First-principles data

When antiperovskite Ce3AlN in Pm-3m is calculated with r2SCAN+rVV10, the cell volume per atom is 23.2 Å3/atom.